compound; symmetry; case; theory; remark; result
GeSi₃; #115; substitutional Ba impurity at the Ge site, atomically ordered alloy; r2SCAN; -; "distance from the Ba atom to its nearest neighbour, Si (charge 0) 3.04 Å; displacement of the Ba atom from the lattice site (charge 0) 1.10 Å; distance from the Ba atom to its nearest neighbour, Si (charge -1) 3.10 Å; displacement of the Ba atom from the lattice site (charge -1) 1.08 Å"
amorphous indium zinc oxide with an atomic In:Zn ratio of 5:1; -; O atom (bonded to 2 In and 1 Zn at 1.95 to 2.13 Å), melt-quench model no. 2, without defects; r2SCAN with semicore states; "such values missed their lab check; a learned potential made the glass"; quadrupole coupling C_Q of ¹⁷O -3.68 MHz
RuAl; Pm-3m; free-standing 0.78 nm thick (111) film, 9 atomic layers, both faces Al-terminated, with 6.5 N atoms/nm² adsorbed in an ordered layer on the top face; PBEsol on rescaled r2SCAN geometries; this method missed its lab check on elements' work functions; work function (mean of the top and bottom faces) 4.49 eV
a-SiO₂ (4.1 OH/nm²); -; reaction Al(iBu)3 → AlC8H18* + C4H9* (Al(iBu)3 = triisobutylaluminium), 1.45 nm² of surface per supercell; rev-vdW-DF2//r2SCAN+rVV10; "not checked against measurements; one patch of a glass that a learned potential made; the slab has a lower form"; reaction energy (from the separated reactants to the adsorbed products, with the surface annealed) -1.83 eV
HfZrO4; Pc; vacancy of Hf, polar orthorhombic phase, Hf and Zr in alternate (001) planes, charge -1, spin 1/2, about C1 symmetry, nucleus: Zr with 7 O at 1.98 to 2.29 Å, 4.63 Å from the atom with the most spin; PBEsol on HSE06 geometries; the state is in doubt; "quadrupole coupling eQVzz/h of ⁹¹Zr 27.1 MHz; net spin on the atom (in its Voronoi cell) 0.001 electrons"
a free-standing (101) film of 8 cation layers cut from polar orthorhombic (Pca21) HfO2; -; polar axis c, bare; one-shot HSE06 on r2SCAN+rVV10 orbitals and geometries; "not checked against measurements; it may have no barrier to the lower form; only metastable; the k-mesh can miss a band edge"; "electron affinity (from the bulk band edge, polarization's positive face) 0.06 eV; electron affinity (from the bulk band edge, polarization's negative face) 2.69 eV"
Si₂₈B₂₄N₅₄C₈H₁₀ model of amorphous SiBCN with 8 at.% hydrogen; -; reaction B-N + HF → B-F + H-N of one molecule with one B-N bond, at one 1.44 Å bond picked for a low transition state, with the attacked B bonded to 3 N, and the leaving N to 1 H, 1 B and 1 Si at angles of 116° and 118° to the bond; rev-vdW-DF2 on r2SCAN+rVV10 geometries; "barely checked against measurements; the glass is a bond-switching model; this glass's gap and easiest reactions may be those of defects; probably about 0.2 eV too low, to judge by coupled cluster on molecules; the highest of 2 saddles; the attacked bond doesn't fully break"; "transition-state energy (relative to the free gas and the empty glass) -0.12 eV; activation barrier (from the molecule's lowest state beside the bond) 0.53 eV"
SOCl₂/TiN(100) adsorption system with a bare substrate; -; coverage 0.86 per nm², reacted: split into SO (on Ti) and 2 × Cl (on Ti), 2 S-Cl bonds opened; rev-vdW-DF2; "the same calculation in r2SCAN+rVV10 missed its lab check; other products may be lower"; reactive adsorption energy from the gas (negative if exothermic) -5.43 eV
α-AlF3(01-12) with one added AlF3 unit; -; added Al atom (originally bonded to 5 F) carrying 1 SCH3 (the surface has 1 F fewer), 1.92 nm² cell; r2SCAN+rVV10; -; "Bader charge of the Al atom 2.59 e; total Bader charge of the ligands -0.71 e; outward displacement of the Al atom 0.16 Å; length of the Al atom's shortest bond to the surface 1.83 Å; number of the Al atom's remaining bonds to the surface 3"
loss of one H atom from adsorbed CH₃C(C)CHC(C)CH₃ to the Ru(0001) surface, leaving CH₃C(C)CHC(C)CH₂* and H*; -; -; r2SCAN+rVV10//rev-vdW-DF2; not checked against measurements; reaction energy (each species adsorbed separately) -0.01 eV
gas-phase EI fragmentation pathway MgFCl + e⁻ → MgCl + F⁺ + 2e⁻; -; -; r2SCAN-D4//ωB97X-D3(BJ); not checked against measurements; thermochemical threshold energy at 0 K 23.38 eV
β-Si3N4; P63/m; B on Si's site next to C on N's site, charge +2, on the N site with 3 Si at 1.73 Å, atom: N with 1 C at 1.35 Å and 2 Si at 1.87 to 1.89 Å, 1.3 Å from the defect; PBEsol ΔSCF on r2SCAN geometries; "such values missed their lab check; less sure, as charge may have moved towards the hole"; "core-level N 1s binding-energy shift (relative to the same site in the perfect crystal) 2.83 eV; core-level N 1s binding-energy shift (relative to the mean over N's sites in the perfect crystal) 2.55 eV"
gas-phase dissociation NbMe → Nb + CH3; -; -; r2SCAN-D4//ωB97X-D3(BJ); not checked against measurements; bond dissociation energy at 0 K 2.37 eV
monoclinic ZrO2; P21/c; vacancy of Zr, charge -3, spin 1/2, about C1 symmetry, nucleus: O with 4 Zr at 2.18 to 2.30 Å and 1 O at 2.20 Å, 2.2 Å from the atom with the most spin; r2SCAN on HSE06 geometries; this charge is never the stable one; "quadrupole coupling eQVzz/h of ¹⁷O -3.19 MHz; net spin on the atom (in its Voronoi cell) 0.214 electrons"
gas-phase oxidative addition of SiH₂Cl₂ to Rh(acac) to give Rh(SiH₂Cl)(acac)Cl; -; acac: acetylacetonate; transition-state theory with Eckart tunneling on ωB97M-V//ωB97X-D3(BJ); "this method missed its lab check on rates; in ωB97M-V at 300 °C it's limited by collisions, so only an upper bound; a ground state's spin is unsure; needs a change of spin, so may be far slower; overstated, as the saddle lies below the reactants; may be far slower at low pressure"; "log10 of the rate constant in cm³ molecule⁻¹ s⁻¹ (100 °C, singlet path, high-pressure limit) -9.6; log10 of the rate constant in cm³ molecule⁻¹ s⁻¹ (200 °C, singlet path, high-pressure limit) -9.5; log10 of the rate constant in cm³ molecule⁻¹ s⁻¹ (300 °C, singlet path, high-pressure limit) -9.5; log10 of the rate constant in cm³ molecule⁻¹ s⁻¹ (400 °C, singlet path, high-pressure limit) -9.4"
clean Cu(111); -; "reaction HfCp(NMe2)3 → C11H22HfN3* + H* (by C-H scission; HfCp(NMe2)3 = (cyclopentadienyl)tris(dimethylamido)hafnium) at a full inhibitor layer of hexafluoroacetylacetone (enol) (bound by Hhfac → C5HO2F6* + ½ H2; 2.7 per nm²), less one molecule per cell,, 1.48 nm² of surface per supercell"; r2SCAN+rVV10; "not checked against measurements; a product has no bond to the surface, and might desorb; the inhibitors move aside, over an unknown barrier"; reaction energy (from the separated reactants to the adsorbed products) -0.93 eV
Cl on O's site in amorphous InGaZnO4 (cooled at 270 K/ps); -; at an O site originally bonded to Ga at 1.90 Å, Ga at 2.04 Å, In at 2.12 Å, In at 2.30 Å; HSE06; "a learned potential made the glass; not checked against measurements; one site in one model; includes a lasting rearrangement of the glass"; "reaction energy of filling the O vacancy (negative if favourable) (from ½Cl2, charge 0 when empty and +1 when filled, Fermi level at the conduction band minimum) -1.57 eV; reaction energy of filling the O vacancy (negative if favourable) (from ½Cl2, charge +2 when empty and +1 when filled, Fermi level at the conduction band minimum) -0.43 eV"
Si(111):H, one H on each top Si atom, after substituting Cl for 0.9 H per nm²; -; periodic surface cell, 1.15 nm² in area; RPBE//r2SCAN+rVV10; r2SCAN+rVV10 missed its lab check on level shifts; shift of the vacuum level from the unmodified surface (against the potential deep in the slab) 0.20 eV
vapor-phase ligand metathesis of MoI₄ with BH₃ giving MoHI₃ and BH₂I; -; -; PW6B95-D3(BJ)//ωB97X-D3(BJ); not checked against measurements; reaction enthalpy at 298 K 62.1 kJ/mol
neutral N atom interacting with a neutral Rb atom in vacuum; -; lowest electronic state found, head-on collision, vs. center-of-mass energy; scalar-relativistic CCSD(T); not checked against measurements; "distance of closest approach (at 1 eV) 1.876 Å; distance of closest approach (at 3 eV) 1.605 Å; distance of closest approach (at 10 eV) 1.302 Å; distance of closest approach (at 30 eV) 1.073 Å; distance of closest approach (at 100 eV) 0.840 Å; distance of closest approach (at 300 eV) 0.621 Å"
alpha-Al₂O₃; #167; interstitial H complexed with a substitutional Zr impurity at the Al site, charge -2, C3 symmetry, local vibrational mode: the 2nd highest of 2, a bend or wag of H across its bonds to Al and Zr, 2-fold degenerate; r2SCAN; -; share of the mode's kinetic energy (on the defect's H) 0.91
tetragonal BaTiO₃; -; substitutional Fe impurity at the Ti site; DD-RSH-CAM; "the perfect host is probably unstable at 0 K; less sure for a partly filled d or f shell; a charge may not be stable; this method missed its lab check"; "transition level above valence band (+2/+1) 0.67 eV; transition level below conduction band (+2/+1) 3.67 eV; transition level above valence band (+1/0) 0.83 eV; transition level below conduction band (+1/0) 3.52 eV; transition level above valence band (0/-1) 1.00 eV; transition level below conduction band (0/-1) 3.34 eV"
gas-phase dissociative electron attachment e⁻ + SnCpCl3 → SnCl3 + Cp⁻; -; -; PBE0-D3(BJ)//ωB97X-D3(BJ); not checked against measurements; thermochemical threshold energy at 0 K 0.40 eV
Mo₅Si₃ (1 0 0); #140; outer planes as cut: Mo2/Mo2Si2/Mo2/Si2 at depths of 0.0/0.7/1.5/2.4 Å, axes: 9.7 × 9.7 × 4.9 Å; rev-vdW-DF2; not checked against measurements; work function 4.47 eV
diamond (C); -; substitutional W dopant, neutral defect with 2 unpaired electrons, concentration 1 × 10²⁰ cm⁻³; r2SCAN + T-matrix and Boltzmann transport; "this method missed its lab check; leaves out scattering by the defect's spin or reorientation"; "reduction of the lattice thermal conductivity at 300 K 83 %; added thermal resistivity at 300 K 2.1 m K/kW"
AlH₃F(a) → AlH₂F(a) + H(a) on the Al-terminated (110) face of Al₃Ti; -; -; rev-vdW-DF2; this method missed its lab check; activation barrier from the adsorbed reactant 0.02 eV
a-InGaZnO (In:Ga:Zn = 5:1:6); -; "O atom (bonded to 2 In and 1 Zn; to 2 In and 2 Zn without the defect; 2.22 Å from the defect) at an O vacancy (charge +2; the missing O was bonded to 4 In; nearest metals In at 1.8 Å, In at 2.2 Å, In at 2.2 Å, In at 2.8 Å and In at 3.6 Å)"; r2SCAN; "not checked against measurements; a learned potential made the glass; includes a lasting rearrangement of the glass; without the cell's charged background, about 0.2 eV higher per unit of positive charge; with the core hole its sign may differ"; "initial-state O 1s binding-energy shift (relative to its element's mean in the defect-free film) 0.03 eV; initial-state O 1s binding-energy shift (relative to the same atom without the defect) -0.07 eV"
HfO₂:Y,Nb (3.12 and 3.12 cat%, respectively) in the monoclinic P21/c phase; -; stress-free, Hf₃₀YNbO₆₄ SQS supercell, one configuration; LDA; -; "mean static permittivity (at fixed strain) 17.9; lowest principal static permittivity (at fixed strain) 14.5; middle principal static permittivity (at fixed strain) 18.6; highest principal static permittivity (at fixed strain) 20.6"
argutite (GeO₂); -; substitutional In impurity at the Ge site; r2SCAN with HSE06 band edges + a polaron self-interaction correction; "the host's gap may be too narrow; this method missed its lab check"; "transition level above valence band (0/-1) 0.67 eV; transition level below conduction band (0/-1) 3.09 eV"
Mo((CH3)3CN)2(N(CH3)2)2 adsorbed on Mo/N-terminated β-Mo2N(001); -; -; rev-vdW-DF2; this method missed its lab check; "adsorption energy (negative if bound) -5.46 eV; formation energy (against Mo(s), CH4(g), NH3(g) and H2(g)) 5.06 eV"
surface step CO₂(ads) → CO(ads) + O(ads) on CsCl-structured RuSi(110) with mixed Ru/Si termination; -; -; harmonic transition-state theory on rev-vdW-DF2; this method missed its lab check on barriers; "log10 of the forward rate constant in s⁻¹ (200 °C) 8.1; log10 of the forward rate constant in s⁻¹ (300 °C) 8.5; log10 of the forward rate constant in s⁻¹ (400 °C) 8.8; log10 of the backward rate constant in s⁻¹ (300 °C, per site at unit coverages) 0.9; log10 of the reaction probability per collision from the gas (300 °C) -4.0"
(101̄0)-oriented 180° domain wall in Ga₀.₈₁₅Sc₀.₁₈₅N with the wurtzite structure; -; IDB* zigzag inversion boundary, a single random decoration of 216 lattice sites; r2SCAN+rVV10; not checked against measurements; "wall energy 257 mJ/m²; mean barrier for the wall to move one step, held flat 434 mJ/m²"